First-principles data

We ran DFT (r2SCAN) on a normal Si-Si bond close to the Si(001)/SiO2 interface in model 3 (1.6 Å into the Si from interface 1, total charge 0, reaction: Si-Si + H2S → Si-SH + H-Si) (remark: one path at one site in one model; an end point may not be fully relaxed; not checked against measurements) and found that its energy of the initial state relative to the neutral site alone and H2S in the gas is 0.76 eV.